Calculated properties

Formula  Space group  System  Theory  Remark  Change in unrelaxed cleavage energy per H atom with respect to the pristine crystal [eV]  σ_max of the rigid traction–separation curve (estimated at the r²SCAN peak position) [GPa]  Relative change in cohesive strength vs. the pure crystal (estimated at the r2SCAN peak-stress separation) [%]
Cu (copper)  Fm-3m  cleavage through a sheet of interstitial H in the (111) plane, 36.17 H per nm² or 2 per primitive cell of the plane, neutral cell, cut between atomic planes 2.06 Å apart  PBEsol on rescaled r²SCAN geometries  not checked against measurements; the guests by themselves already part the crystal  -0.55  0.49  -97.9